At the HSE06 hybrid DFT level, ScInO$_3$ (space group P6$_3$/mmc) shows a calculated smallest direct gap of 3.946 eV. At the HSE03+SOC level, C$_4$H$_5$N$_3$Se (space group P$\bar{1}$) (constrained to the C$_4$H$_5$N$_3$S lattice) shows a calculated smallest direct gap of 4.258 eV. According to DFT-LDA, C$_{10}$H$_{16}$N$_2$O$_8$Pd (space group P1) (under 1.5 GPa pressure) has a calculated smallest direct gap of 2.465 eV. According to HSE06 hybrid DFT, MgPb$_2$SeTe$_2$ (space group Immm) has a calculated smallest direct gap of 1.353 eV and a hole mass (harmonic mean over directions) of 0.201 m_e. At the EV93 level, BaSr$_4$SnS$_6$ (space group C2/m) shows a calculated smallest direct gap of 2.689 eV. According to rVV10, C2H6Cd (space group P21/c) (on the lattice of C2H6Zn) has a calculated smallest direct gap of 3.487 eV. According to r2SCAN meta-GGA, MgBi$_2$O$_4$ (space group C2/m) (under 3 GPa pressure) has a calculated smallest direct gap of 2.574 eV. At the HSE06+D3(BJ) level, C$_{10}$H$_4$Br$_2$N$_4$S$_4$ (space group P2$_1$/c) shows a calculated smallest direct gap of 1.998 eV and a hole mass (harmonic mean over directions) of 1.225 m_e.